Calculated properties

Within RPBE, an isolated Mo adatom on Ta(110) whose top layer contains Si at a fraction of 1/4 (remark: not checked against measurements; the added element's arrangement is assumed) is found to have an adatom migration barrier for hopping in the most favorable direction of 1.569 eV and an E_a (exchange mechanism, adatom with surface atom) of 0.629 eV.

Within r2SCAN+rVV10, HfCp2Cl2 adsorbed on diamond(100)-(2×1), with one H on each dimer atom (coverage 0.99 per nm², intact) (remark: not checked against measurements) is found to have an adsorption energy, negative when adsorption is favourable of -0.65 eV.